When the Ca_Hf-V_O complex in monoclinic HfO₂ (space group P2₁/c) (charge -1, spin 1/2, on the O site with 3 Hf at a mean 2.08 Å, about C1 symmetry, nucleus: Hf with 7 O at 2.04 to 2.25 Å, 3.38 Å from the atom with the most spin) is calculated with PBEsol on HSE06 geometries, the N↑ − N↓ in the atom's Voronoi cell is 0.008 electrons.

When Cl on C's site next to Ti on Si's site in 4H-SiC (space group P63mc) (4H polytype, charge -1, spin 1, on the quasi-cubic site of C and the quasi-cubic site of Si, about Cs symmetry, nucleus: Si with 4 C at 1.82 to 1.94 Å, 2.69 Å from the atom with the most spin, mean of 2 alike) is calculated with r²SCAN on HSE06 geometries, the N↑ − N↓ in the atom's Voronoi cell is 0.043 electrons.